Computed values

With spin-polarized r²SCAN+rVV10 on geometries relaxed without spin, we obtain for a wurtzite-phase Al0.67Sc0.33N(0001) layer between two platinum (111) contacts held at the same potential (8 cation planes thick, ordered alloy with zigzag chains of the rarer cation, fcc Pt strained to fit the film, abrupt single-domain model, with 2/3 N added for each outermost cation at its top interface, polarized toward the top interface) (remark: not checked against measurements; includes any change in the interface's reconstruction) a ΔE vs. the stoichiometric interface (ref. N2, 0 K, uncorrected) of 0.54 eV per N added.